First-principles data

ordered Sr0.5Ca0.5Al2 (F-43m, no. 216)
functional: r²SCAN
average volume per atom: 22 Å³/atom

copper nickel oxide (CuNiO2) (C2/c, no. 15)
functional: r²SCAN
enthalpy of formation: -0.9 eV/atom

tribarium tungstate (Ba3WO6) (Fm-3m, no. 225)
functional: HSE06
calculated lowest direct bandgap: 4.13 eV

CaHgO6Se2 (P2_1/c, no. 14)
functional: r²SCAN
calculated band-gap energy: 3.6 eV

cesium chromium bismuth antimonide (Cs3Cr3Bi7Sb2) (P1, no. 1)
functional: r²SCAN
average volume per atom: 38 Å³/atom

holmium silver selenide (HoAgSe2) (I4_1md, no. 109)
functional: HSE06
remark: 4f levels left out
calculated lowest direct bandgap: 2.55 eV

lead cadmium selenide (PbCdSe2) (P3m1, no. 156)
functional: HSE06
calculated lowest direct bandgap: 1.69 eV

AlOBr (Pmmn)
functional: r2SCAN+rVV10
average volume per atom: 16 Å³/atom

calcium hydrosulfide (Ca(SH)2) (P-3m1, no. 164)
functional: r2SCAN+rVV10
density: 1.86 g/cm^3
energy relative to the most stable decomposition products: 51 meV per atom
cohesive energy Ec: 3.66 eV/atom

lithium nickel iron oxide (Li2NiFeO4) (P2/m, no. 10)
functional: HSE06
average volume per atom: 9 Å³/atom

mercury zirconium selenide (HgZr5Se4) (R3m, no. 160)
functional: r²SCAN
density: 7.80 g/cm^3
energy relative to the most stable decomposition products: 49 meV per atom
cohesive energy Ec: 5.15 eV/atom
density of states at the Fermi level: 0.31 per eV per atom

intermetallic VReIr (Pnma, no. 62)
functional: r²SCAN
average volume per atom: 14 Å³/atom

RbGeH3 (Pnma)
functional: evGW0 from r2SCAN
evGW0 direct band gap: 4.88 eV

hexagonal neodymium hydroxide
functional: r2SCAN+rVV10
remark: 4f moments left out
net spin moment: 0.0 Bohr magnetons per atom

niobium tin carbide MAX phase
functional: r²SCAN
enthalpy of formation: -0.5 eV/atom

intermetallic Fe4Co3Rh (R-3m, no. 166)
functional: r²SCAN
maximum local magnetic moment: 3.20 μB
spontaneous magnetization: 2.29 T
absolute spin polarisation at the Fermi level: 42 %
energy of the lowest non-ferromagnetic order relative to the ferromagnetic state: 109 meV per magnetic atom